Computed values

Task: estimate the DFT (r2SCAN) result for an O atom (bonded to 4 In; 3.22 Å from the defect) at interstitial H (charge +1; as a hydroxyl; nearest metals Ga at 2.4 Å, In at 2.6 Å, In at 2.7 Å, In at 2.8 Å and In at 3.1 Å) in indium gallium oxide (amorphous, 3 In per 1 Ga) (remark: such values missed their lab check; a learned potential made the glass; the sign means little, as η is near 1).
Answer: ¹⁷O quadrupolar coupling constant C_Q -2.16 MHz and asymmetry η_Q of the quadrupole coupling tensor 0.91

Task: estimate the PBEsol on r²SCAN+rVV10 geometries result for a free-standing (001) slab of tetragonal (P42/nmc) Hf0.5Zr0.5O2 with 6 cation layers (indexed using lattice parameters 3.6, 3.6 and 5.2 Å, alternating planes of hafnium and zirconium, uptake of 1 HCl per 26 Å² cell on each face) (remark: not checked against measurements; the film left that phase as it relaxed, and what it became depends on the search; the bare film is only metastable).
Answer: integral adsorption energy per HCl, starting from the uncovered film (negative for exothermic uptake) -1.894 eV

Task: estimate the harmonic transition-state theory on RPBE//rev-vdW-DF2 result for Ir(acac)3* ⟶ Ir(CH3C(O)CC(CH3)O)(acac)2* + H* over Ir(111) at a precoverage of 3.1 C2H5 nm⁻² (1.61 nm² cell, acac: acetylacetonate) (remark: the barrier may be too high, as the path starts above the reactants' lowest state; may be too fast, as any rise to the separated fragments isn't counted; the reactant is unbound in this method, so this means little).
Answer: base-10 logarithm of the forward reaction rate constant in s⁻¹ at 200 °C -1.1, base-10 logarithm of the forward reaction rate constant in s⁻¹ at 300 °C 1.2 and base-10 logarithm of the forward reaction rate constant in s⁻¹ at 400 °C 2.9

Q: What does DFT (r2SCAN) give for a Ga dangling bond (backed by three N) with added SH near the interface of Al2O3 on Al0.25Ga0.75N(0001) (0.8 Å deep in Al0.25Ga0.75N, interface 1, Ga-face (0001) Al0.25Ga0.75N/Al2O3) (remark: one site in one model; shallow levels aren't counted; a lower structure may be missing; the passivant also bonds to other atoms; the passivant doesn't stay bonded at the defect; the defect moves or rebonds away from this site; a nearby site is lower; a lower state of another sort isn't counted; its depth differs with its charge)?
A: The stable charge state q at E_F = E_V (Al0.25Ga0.75N) is 2 e and the q(E_F = E_CBM), Al0.25Ga0.75N is 0.00 e.

Q: What does RPBE on rescaled r²SCAN geometries give for (111) cleavage through a layer of substitutional S on Si sites in CoSi2 (cobalt disilicide) in Fm-3m, No. 225 (C1 fluorite type, S density 2.05 nm⁻² (1/4 planar primitive cells), cell kept neutral, split between atomic planes 1.53 Å apart, Si as the outermost layer on each side) (remark: not checked against measurements)?
A: The relaxed ΔW_sep per S atom (bulk-to-surface E_seg, negative if embrittling) is -1.80 eV, the change in relaxed work of separation ΔW_sep/W_sep,0 relative to the pure crystal is -21.8 % and the Griffith work of fracture after relaxation (both fracture surfaces together) is 2.05 J/m2.

Q: What does DFT (r2SCAN) give for a Ga atom (bonded to 5 O; 3.01 Å from the defect) at an O vacancy holding two H (charge 0; as two H on metals; the missing O was bonded to 2 In and 1 Ga; nearest metals Ga at 1.7 Å, In at 2.2 Å, In at 2.2 Å, In at 3.6 Å and Ga at 3.7 Å) in indium gallium oxide (amorphous, 1 In per 1 Ga) (remark: such values missed their lab check; a learned potential made the glass)?
A: The nuclear quadrupole coupling constant C_Q of ⁷¹Ga is 9.2 MHz and the asymmetry η_Q of the quadrupole coupling tensor is 0.51.

Task: estimate the r²SCAN ΔSCF on r²SCAN+rVV10 geometries result for a C atom (in C4MoO4; bonded to O and Mo) of reacted Mo(CO)6 (split into C4MoO4 (on Ti), C (on Ti), O (on Ti) and CO (on Ti)) on clean Ti(0001) surface (surface coverage 0.84 nm⁻²) (remark: its lab check passed, but had no case like this; other products may be lower).
Answer: E_B(C 1s) (E_F = 0, calibrated to one experimental line) 285.46 eV

Task: estimate the B2GP-PLYP-D3(BJ)//ωB97X-D3(BJ) result for the gas-phase dissociative ionization e⁻ + As(NH2)(NHtBu)2 → As(NHtBu)2 + NH2⁺ + 2 e⁻ (remark: not checked against measurements).
Answer: thermodynamic threshold energy at 0 K 13.99 eV

Task: estimate the r²SCAN ΔSCF on r²SCAN+rVV10 geometries result for a C atom (in C2H3O2; bonded to 2 O and C) of reacted acetic acid (split into C2H3O2 (on Zn) and H (on O)) on adsorbate-free wurtzite-type ZnO(10-10) (surface coverage 0.75 nm⁻²) (remark: not checked against measurements; other products may be lower; less sure, as electrons probably drifted into a level that the hole pulls down).
Answer: C 1s core-electron binding energy shift (ΔCEBE) relative to C bound to 2 O and C in an isolated AcOH molecule -1.68 eV and relaxation contribution to the C 1s chemical shift, referenced to carbon bonded to 2 O and one C in the free AcOH molecule -1.95 eV

Q: What does DFT-PBEsol give for C migration by the interstitial mechanism in alpha-Al2O3 in R-3c (path: the lowest for long-range travel, charge +4) (remark: depends on the cell's size; not checked against measurements)?
A: The migration energy is 3.45 eV.

Task: estimate the HISS result for Cu on Ge's site in rutile GeO2 in P42/mnm (net spin 4 μB at charge +1 and 3 μB at charge 0) (remark: such barriers missed their lab check, and real ones can be far lower).
Answer: Marcus electron-capture barrier, q = +1 1.85 eV, E_b,p (classical, CC diagram, q = 0 before capture) 0.08 eV and hole capture barrier from Marcus theory (initial charge state 0) 0.07 eV

Q: What does TASK give for a vacancy on a W site near the interface of amorphous Al2O3 on monolayer WSe2 (interface 2, 3.2 Å into the single-layer WSe2, bonded to 6 Se) (remark: one site in one model; a metastable level in HSE06; the carrier is trapped on other atoms nearby; the same calculation in HSE06 missed its lab check)?
A: The energy separation from the monolayer WSe2 VBM up to the (-1/-2) transition level is 1.17 eV.